## tetragonal PbTiO3 [P4mm, tetragonal], Ce on the Pb site
DD-RSH-CAM results
shortest Ce–O bond length, q = +2: 2.26 Å
off-center displacement of Ce (charge state +2): 0.15 Å
shortest Ce–O bond length, q = +1: 2.43 Å
off-center displacement of Ce (charge state +1): 0.03 Å